r²SCAN predicts that La3BiO7 [Cmcm] has a Bader partial charge averaged over La sites of 2.17 e, a Bader partial charge averaged over Bi sites of 2.60 e and a Bader partial charge averaged over O sites of -1.30 e.
r²SCAN+rVV10 predicts that Zn(HSeO3)2·2H2O [P2_1/c] has a Bader partial charge averaged over Zn sites of 1.44 e, a Bader partial charge averaged over H sites of 0.64 e, a Bader partial charge averaged over Se sites of 2.08 e and a Bader partial charge averaged over O sites of -1.18 e.
r²SCAN+rVV10 gives C8H14O6 [P21] a Bader partial charge averaged over C sites of 0.52 e, a Bader partial charge averaged over H sites of 0.21 e and a Bader partial charge averaged over O sites of -1.19 e.
r²SCAN+rVV10 predicts that C26H34N8NiO6S2 [P-1] has a Bader partial charge averaged over N sites of -0.88 e, a Bader partial charge averaged over H sites of 0.10 e, a Bader partial charge averaged over Ni sites of 1.33 e, a Bader partial charge averaged over C sites of 0.26 e, a Bader partial charge averaged over O sites of -0.77 e and a Bader partial charge averaged over S sites of 0.13 e.
r²SCAN gives CsBiF6 [R-3] a Bader partial charge averaged over Cs sites of 0.96 e, a Bader partial charge averaged over Bi sites of 3.01 e and a Bader partial charge averaged over F sites of -0.66 e.
r²SCAN predicts that NiGaGe [F-43m] has a Bader partial charge averaged over Ni sites of -0.50 e, a Bader partial charge averaged over Ga sites of 0.49 e and a Bader partial charge averaged over Ge sites of 0.01 e.
r²SCAN+rVV10 gives Rb6ScSe4 [P6_3mc] a Bader partial charge averaged over Rb sites of 0.72 e, a Bader partial charge averaged over Sc sites of 1.70 e and a Bader partial charge averaged over Se sites of -1.45 e.
r²SCAN predicts that Ba2Ge5N8 [Pmn21] has a Bader partial charge averaged over Ba sites of 1.50 e, a Bader partial charge averaged over Ge sites of 2.10 e and a Bader partial charge averaged over N sites of -1.69 e.
r²SCAN gives BaFeCd2H8 [P-3m1] a Bader partial charge averaged over Ba sites of 1.48 e, a Bader partial charge averaged over Fe sites of 0.37 e, a Bader partial charge averaged over Cd sites of 0.85 e and a Bader partial charge averaged over H sites of -0.45 e.
r²SCAN+rVV10 gives CePrH2Cl4 [P-6m2] a Bader partial charge averaged over Ce sites of 1.97 e, a Bader partial charge averaged over Pr sites of 2.04 e, a Bader partial charge averaged over H sites of -0.59 e and a Bader partial charge averaged over Cl sites of -0.71 e.
r²SCAN+rVV10 predicts that C18H13N3O [P-1] has a Bader partial charge averaged over C sites of 0.18 e, a Bader partial charge averaged over H sites of 0.07 e, a Bader partial charge averaged over O sites of -1.23 e and a Bader partial charge averaged over N sites of -0.97 e.
r²SCAN gives Pt3Ge2 [Cmcm] a Bader partial charge averaged over Pt sites of -0.47 e and a Bader partial charge averaged over Ge sites of 0.71 e.
r²SCAN predicts that YCuZrS4 [Imma] has a Bader partial charge averaged over Y sites of 2.00 e, a Bader partial charge averaged over Cu sites of 0.63 e, a Bader partial charge averaged over Zr sites of 2.17 e and a Bader partial charge averaged over S sites of -1.20 e.
r²SCAN gives Cu6MnTaS8 [P-4m2] a Bader partial charge averaged over Cu sites of 0.53 e, a Bader partial charge averaged over Mn sites of 1.09 e, a Bader partial charge averaged over Ta sites of 1.86 e and a Bader partial charge averaged over S sites of -0.77 e.
r²SCAN+U predicts that V2O3 [P2_1/c] has a Bader partial charge averaged over V sites of 1.93 e and a Bader partial charge averaged over O sites of -1.28 e.
r²SCAN+rVV10 predicts that WMo2Te2Se4 [P3m1] has a Bader partial charge averaged over W sites of 1.20 e, a Bader partial charge averaged over Mo sites of 0.85 e, a Bader partial charge averaged over Te sites of -0.30 e and a Bader partial charge averaged over Se sites of -0.58 e.
r²SCAN+U+rVV10 gives Cs2RbTiBr6 [Pmmn] a Bader partial charge averaged over Cs sites of 0.87 e, a Bader partial charge averaged over Rb sites of 0.83 e, a Bader partial charge averaged over Ti sites of 1.82 e and a Bader partial charge averaged over Br sites of -0.73 e.
r²SCAN+rVV10 gives KTl2RhBr6 [P2_1/c] a Bader partial charge averaged over K sites of 0.84 e, a Bader partial charge averaged over Tl sites of 0.69 e, a Bader partial charge averaged over Rh sites of 0.76 e and a Bader partial charge averaged over Br sites of -0.49 e.
r²SCAN gives Sc3Zr2 [C2/m] a Bader partial charge averaged over Sc sites of 0.52 e and a Bader partial charge averaged over Zr sites of -0.79 e.
r²SCAN+rVV10 predicts that CuIn5Te8 [P-42m] has a Bader partial charge averaged over Cu sites of 0.21 e, a Bader partial charge averaged over In sites of 0.79 e and a Bader partial charge averaged over Te sites of -0.52 e.
r²SCAN predicts that La2Pd4AuP3 [P-4m2] has a Bader partial charge averaged over La sites of 1.68 e, a Bader partial charge averaged over Pd sites of -0.34 e, a Bader partial charge averaged over Au sites of -0.44 e and a Bader partial charge averaged over P sites of -0.52 e.
r²SCAN gives HfFe8Al3 [P3m1] a Bader partial charge averaged over Hf sites of 1.44 e, a Bader partial charge averaged over Fe sites of -0.56 e and a Bader partial charge averaged over Al sites of 1.02 e.
r²SCAN predicts that YTiSb [P4/nmm] has a Bader partial charge averaged over Y sites of 1.44 e, a Bader partial charge averaged over Ti sites of 0.71 e and a Bader partial charge averaged over Sb sites of -2.15 e.
r²SCAN+U+rVV10 gives K3TiCl6 [P21/c] a Bader partial charge averaged over K sites of 0.87 e, a Bader partial charge averaged over Ti sites of 1.93 e and a Bader partial charge averaged over Cl sites of -0.76 e.